## trigonal Au$_4$Ge$_4$Bi$_3$Sb (P3m1)
TPSS results
remark: doubtful: it includes the strain energy of another functional's geometry
energy of mixing ΔE$_{mix}$ (reference states: AuGeBi and AuGeSb, both in space group P3m1): 3.717 meV/atom

## inverse perovskite Ca$_3$SnO, under biaxial strain of +2.25% in the (110) plane, other dimensions fixed
HSE06 results
calculated E$_{gap}$: 0.39 eV

## tetragonal MgPt$_2$Cd (I4/mmm)
MACE-MPA-0 (machine-learned potential) results
lowest q = 0 optical phonon frequency ν$_{opt}$ (minus sign if imaginary): 93.23 cm⁻¹

## orthorhombic BaCa$_3$S$_4$ (Cmmm), +4.5% shear, axes [001] and [100]
r2SCAN results
ε(0): 13.7

## Cu3Au-type Mg$_3$In
PBEsol results
density of states within about 0.2 eV of the Fermi energy: 0.400 states/eV per atom
average v$_F$: 10.60 10⁵ m/s
intraband plasma frequency ω$_p$ (isotropic average): 7.953 eV
direction-averaged ρλ: 9.170 10⁻¹⁶ Ω m²

## tetragonal MgCd$_4$S$_3$Te$_2$ (I$\bar{4}$m2)
HSE06 results
calculated E$_g$ (direct): 1.792 eV

## monoclinic Y$_3$AgO$_6$ (P2/m), lattice parameters set to La$_3$AgO$_6$ values
r2SCAN results
mean nearest-neighbour distance: 2.165 Å
average distance from the Y site to its first coordination shell: 2.451 Å

## monoclinic Li$_3$SbSeS$_3$ (Cm)
HSE06 results
average distance from S to its 4 nearest neighbors: 2.423 Å
average distance from Se to its 4 nearest neighbors: 2.542 Å

## monoclinic Sr$_2$HfZr$_2$O$_8$ (C2/m)
HSE06 results
calculated density: 5.554 g/cm^3
mean nearest-neighbour distance: 2.130 Å
lattice parameter along the a axis: 11.86 Å
lattice parameter b: 6.565 Å
unit-cell parameter c: 5.458 Å
angle β between the conventional lattice vectors a and c: 110.8 °

## monoclinic Rb$_2$HOBr (P2$_1$/m), -1% strain applied along the [001] axis
revTPSS results
calculated E$_{gap}$: 3.85 eV

## tetragonal MgHgSe$_2$ (P$\bar{4}$m2), under biaxial strain of +3.6% in the (001) plane, other dimensions fixed
PBEsol results
E(ε) − E(0): 21.82 meV/atom
average in-plane stress (tensile positive): 3.301 GPa

## orthorhombic Ge$_2$N$_2$O (Cmc2$_1$), under biaxial strain of +1.6% in the (001) plane, other dimensions fixed
r2SCAN results
E(ε) − E(0): 4.914 meV/atom
average in-plane stress (tensile positive): 3.583 GPa